[r²SCAN] amorphous InGaZnO4 of low density (5.53 g/cm³), H atom (neighbours Zn at 1.55 Å (which has 2 O), Zn at 1.81 Å (4 O); nearest O at 2.56 and 2.56 Å) at an O vacancy holding two H (charge 0; as two H on metals; the missing O was bonded to 3 In and 1 Ga; nearest metals Ga at 1.9 Å, In at 2.3 Å, In at 2.4 Å, In at 2.8 Å and In at 3.6 Å) (remark: such values missed their lab check, which had only other elements; a learned potential made the glass; includes a lasting rearrangement of the glass): quadrupole coupling C_Q of ²H = 0.076 MHz, field-gradient asymmetry η = 0.28